Q: What does r²SCAN give for an O atom (bonded to 1 In, 1 Ga and 2 Zn; 2.97 Å from the defect) at an O vacancy holding one H (charge +1; as H on metal; the missing O was bonded to 1 Ga and 2 Zn; nearest metals Ga at 1.7 Å, Zn at 2.2 Å, Zn at 2.3 Å, Ga at 3.2 Å and Ga at 3.4 Å) in amorphous InGaZnO4 (remark: such values missed their lab check; a learned potential made the glass)?
A: The oxygen-17 quadrupolar coupling C_Q is -2.91 MHz and the asymmetry parameter η of the electric field gradient tensor is 0.48.